DFT results

- CH2CHCHCH2 adsorbate on the Si termination of hexagonal MoSi2(10-11): detailed balance with unit sticking on optB88-vdW//rev-vdW-DF2 (remark: the same calculation in rev-vdW-DF2 missed its lab check on binding energies) common logarithm of the desorption rate coefficient k_des in s⁻¹ at 200 °C 2.6, common logarithm of the desorption rate coefficient k_des in s⁻¹ at 300 °C 5.3, common logarithm of the desorption rate coefficient k_des in s⁻¹ at 400 °C 7.2
- Ir in Fm-3m, adsorbed H* on the (111) facet, unreconstructed stepped (332) surface, 12.5 Å wide terraces, close-packed B steps with triangular microfacets, H adsorbed in fcc hollows at the terrace center every 8.1 Å parallel to the step, each bound to 3 terrace Ir: PBEsol (remark: not checked against measurements) relative energy ΔE with respect to the most favorable terrace site 0.00 eV
- amorphous indium zinc oxide with an atomic In:Zn ratio of 1:5, O atom (bonded to 3 In and 1 Zn at 1.96 to 2.44 Å), pristine, quenched model 5: r2SCAN (remark: such values missed their lab check; a learned potential made the glass) ¹⁷O quadrupolar coupling constant C_Q 2.69 MHz, electric field gradient asymmetry parameter 0.44
- non-crystalline HfO2 layer over a non-crystalline In2O3 underlayer, O atom (bonded to 1 S at 1.51 Å and 2 Hf at 2.27 to 2.35 Å; bonded to the added S; 1.5 Å into the amorphous HfO2 from the interface) at an O vacancy with added S (charge +6; 2.2 Å into the amorphous HfO2 from the interface) in a stack: r2SCAN ΔSCF on HSE06 geometries (remark: atoms' shifts narrowly missed their lab check; one small model of the interface; includes a wider rearrangement of the stack) O 1s CLS vs. the same atom with the defect absent 3.87 eV
- Pt diffusion along the coincident-site Cu(111)/TaN(0001) heterointerface (Ta-terminated, WC-type TaN), 4:3 heterointerface supercell, azimuthal angle 30°, misfit strain of -0.6% and -0.6% accommodated in TaN: RPBE (remark: the same calculation in r2SCAN missed its lab check; an idealized interface) solute segregation energy from the preferred site in bulk copper (negative for binding) -0.44 eV
- AlH(CH3)2Cl(ads) on Ni2Al3(10-11) with Al termination: optB88-vdW//rev-vdW-DF2 (remark: the same calculation in rev-vdW-DF2 missed its lab check) formation energy ΔEf with respect to solid aluminum and gaseous CH4, HCl and H2 -2.29 eV
- amorphous gallium zinc oxide with an atomic Ga:Zn ratio of 2:1, O atom (bonded to 1 Ga and 2 Zn; to 1 Ga and 3 Zn without the defect; 2.48 Å from the defect) at an O vacancy holding one H (charge -1; as H on metal; the missing O was bonded to 2 Ga and 1 Zn; nearest metals Ga at 1.7 Å, Zn at 2.0 Å, Ga at 2.5 Å, Zn at 3.0 Å and Ga at 3.1 Å): HSE06 on r2SCAN geometries (remark: such values missed their lab check; a learned potential made the glass; metals trap two of the electrons) ¹⁷O quadrupolar coupling constant C_Q 5.95 MHz
- amorphous indium zinc oxide with an atomic In:Zn ratio of 2:1, In atom (bonded to 5 O; to 6 O without the defect; 2.10 Å from the defect) at an O vacancy (charge +2; the missing O was bonded to 3 In; nearest metals In at 2.1 Å, In at 2.5 Å, In at 2.8 Å, Zn at 3.0 Å and Zn at 3.3 Å): r2SCAN (remark: such values missed their lab check, which had only other elements; a learned potential made the glass; includes a lasting rearrangement of the glass) ¹¹⁵In quadrupole coupling C_Q (eQV_zz/h) -214 MHz, electric field gradient asymmetry parameter 0.42
- F-terminated m-HfO2(-111) (18.3 F nm⁻²), surface F atom (bonded to 2 Hf; 0.2 Å below the adsorbate-free surface's top heavy atom; one of 3 alike) beside intact adsorbed SiH(NMe2)3, θ = 0.76 nm⁻²: r2SCAN on r2SCAN+rVV10 geometries (remark: the surface is metastable, as it has a lower form; a bond of the surface opens) Bader charge on F in the ground state -0.76 e, final-state Bader charge of F, including the core-hole charge -0.01 e, initial-state ΔBE(F 1s) range across like atoms (max − min) 0.50 eV
- sphalerite (ZnS), H-vacancy pair (H_i–V_Zn), charge state -1: r2SCAN (remark: leaves out electrons in basins with no nucleus) atoms-in-molecules (AIM) charge of one sulfur atom 1.9 Å from the defect's center -0.49 e, S Bader charge (mean of 3 atoms, 2.5 Å from defect centre) -0.91 e, Zn Bader charge (mean of 3 atoms, 3.4 Å from defect centre) 0.94 e, Zn Bader charge (mean of 6 atoms, 3.8 Å from defect centre) 0.93 e, Zn Bader charge (mean of 3 atoms, 4.2 Å from defect centre) 0.93 e
- zinc-blende GaP in F-43m, vacancy of P, net spin 1 μB at charge +2 and 0 μB at charge +1: HSE06 + one-dimensional multiphonon theory (remark: one charge is never the lowest (negative U); such values missed their lab check badly, and real capture can be far faster) direct non-radiative multiphonon capture cross-section for holes at 300 K, defect initially in charge state +1 1.7e-19 cm², direct non-radiative multiphonon capture cross-section for holes at 150 K, defect initially in charge state +1 5.6e-22 cm², direct non-radiative multiphonon capture cross-section for holes at 450 K, defect initially in charge state +1 1.2e-18 cm², Cp (300 K, direct multiphonon capture, defect charge q = +1 before capture) 2.5e-12 cm³/s, apparent activation energy Eσ for hole capture at charge +1, from the cross-section near 300 K 0.15 eV
- baddeleyite (ZrO2), substitutional Y impurity at the Zr site, charge +1, spin 1, about C1 symmetry, nucleus: Zr with 7 O at 2.09 to 2.17 Å, 2.17 Å from the atom with the most spin: HSE06 (remark: a lower, rearranged state exists; the sign means little, as η is near 1) quadrupole interaction constant eQV_zz/h for zirconium-91 22.3 MHz, asymmetry parameter η 0.97